Computed values

compound	case	theory	remark	migration activation energy of Ru monovacancies along [2-1-10] [eV]	migration activation energy of Ru monovacancies along [01-10] [eV]
Ru self-diffusion along the coincidence interface of Ru(0001) with β-Si3N4(0001)	matched at 25:3 surface cells, rotated by 30°, Si3N4 strained by 2.6% and 2.6%	r2SCAN	this method missed its lab check; an idealized interface	1.93	1.93